DFT results

[AM05] Ga6AlSb7 [I-4m2, no. 119] (remark: doubtful: it includes the strain energy of another functional's geometry): E_f = -0.13 eV/atom
[SevenNet-0 (machine-learned potential)] InBiO4 [Cmcm, no. 63]: E_f = -0.96 eV/atom
[PET-OMat-S+D3(BJ) (machine-learned potential)] NiCuC4N4 [Cmcm]: E_f = 0.39 eV/atom
[rMS-RPBEl] Cd2SiO4 [I-42d, no. 122] (remark: doubtful: it includes the strain energy of another functional's geometry): E_f = -1.66 eV/atom
[MACE-MPA-0 (machine-learned potential)] Ta2Mo2CN3 [Pmm2, no. 25]: E_f = -0.58 eV/atom
[BLYP] KLiS [P-6m2, no. 187]: E_f = -1.30 eV/atom
[PBEsol] Pb2SnSSe2 [Imm2, no. 44]: E_f = -0.51 eV/atom
[r2SCAN] CrIr5 [Cmmm, no. 65]: E_f = -0.15 eV/atom
[LDA] TaTiMoS6 [P3m1, no. 156] (remark: doubtful: it includes the strain energy of another functional's geometry): E_f = -1.20 eV/atom
[MACE-MPA-0 (machine-learned potential)] K2Sn2TeSe5 [P1, no. 1]: E_f = -0.65 eV/atom
[PET-MAD-S 1.6+D3(BJ) (machine-learned potential)] In2GaAl2As5 [Imm2, no. 44]: E_f = -0.46 eV/atom
[r2SCAN] AgGaSn2 [P4/mmm, no. 123]: E_f = 0.19 eV/atom